[rev-vdW-DF2] the reaction C2H4* → 2 CH2* on Ni-terminated δ-Ni2Si(100) (axes b < a < c) (remark: this method missed its lab check): transition-state energy relative to the adsorbed reactant = 1.78 eV, TS energy vs. gas-phase reactant = 0.43 eV
[harmonic transition-state theory on optB88-vdW//rev-vdW-DF2] surface reaction AlBr2Cl_ads → AlBr2_ads + Cl_ads on Al3Sc(111), Al/Sc termination (remark: the same calculation in rev-vdW-DF2 missed its lab check on barriers): base-10 logarithm of the forward reaction rate constant in s⁻¹ at 200 °C = 10.3, base-10 logarithm of the forward reaction rate constant in s⁻¹ at 300 °C = 10.7, base-10 logarithm of the forward reaction rate constant in s⁻¹ at 400 °C = 10.9, base-10 logarithm of the per-site reverse rate constant in s⁻¹ at 300 °C and unit coverages = 9.7, log10 of the probability of reaction per surface impingement from the gas at 300 °C = 0.0
[transition-state theory on HSE06-D3(BJ)//r²SCAN+rVV10] amorphous SiO2 with 4.1 OH per nm², bis(ethylbenzene)molybdenum adsorbed on a full inhibitor layer of acetic acid (bound by AcOH + OH* → C2H3O2* + H2O; 3.4 per nm²), less one molecule per cell,, 1.45 nm² cell, gas at 10 Pa (remark: not checked against measurements; a structure isn't fully relaxed; one patch of a glass that a learned potential made; the slab has a lower form; with estimated vibrations): log10 of the equilibrium site occupancy (fraction of sites) by the intact molecule at 250 °C, neglecting reactions = -8.5
[r²SCAN-D4/SMD//B3LYP-D4] the aqueous cleavage of the Si-O bond of Si(OH)2-O in the ring Si(OH)2O(Si(OH)2O)3 (a cluster model of SiO2) by HF, 3 further explicit waters, etchant at 1 mol/L, associative path (remark: this method missed its lab check; in ωB97M-V/SMD it lies below a neighboring minimum, so is no barrier from that side): ΔG(separated reactants → TS2) at 25 °C (H transfer) = 19.7 kJ mol⁻¹, G(TS3, H transfer) − G(isolated reactants) at 25 °C = 23.7 kJ mol⁻¹
[PBEsol] interstitial B at the θ-CuAl2 (112)[1-10] symmetric tilt grain boundary, 1.21 solute atoms/nm² (remark: not checked against measurements; may include another fault beside the boundary; a lower structure may exist; the solute's site lies off the boundary plane; the functionals disagree on the sign): segregation energy at the most favourable site relative to the corresponding bulk CuAl2 site, negative if bound = -0.04 eV
[ωB97M-V//ωB97X-D3(BJ)] gas-phase ion-pair formation e⁻ + ZnEtF → ZnF⁻ + C2H5⁺ + e⁻ (remark: not checked against measurements): 0 K thermochemical threshold energy = 9.04 eV
[HSE06 on r²SCAN geometries] amorphous GaZnO_x (Ga/Zn = 1/5), Ga atom (bonded to 4 O at 1.81 to 1.86 Å), quenched, defect-free, sample ID 2 (remark: such values missed their lab check; a learned potential made the glass): ⁷¹Ga C_Q = -12.8 MHz
[ωB97M-V/SMD//B3LYP-D4] the aqueous cleavage of the Al-N bond of Al(OH)2(H2O)-NHAl(OH)2(H2O) (a cluster model of AlN) by H3PO4, 3 further explicit waters, etchant at 1 mol/L, a path on which the metal first binds the new group (remark: this method missed its lab check; the change with temperature is unreliable; the metal has fewer neighbors than in many solids, so may react far more easily than its film; the metal may hold too few waters; ωB97M-V's barriers on metals are below measured ones; forms with a further bridge, which can be much lower, were left out): maximum Gibbs energy rise from the reactants or any minimum to a later transition state at 80 °C = 53.7 kJ mol⁻¹, base-10 logarithm of the per-bond Eyring rate in s⁻¹ at 80 °C and an etchant concentration of 1 mol L⁻¹ = 4.9, maximum Gibbs energy rise from the reactants or any minimum to a later transition state at 160 °C = 52.6 kJ mol⁻¹, base-10 logarithm of the per-bond Eyring rate in s⁻¹ at 160 °C and an etchant concentration of 1 mol L⁻¹ = 6.6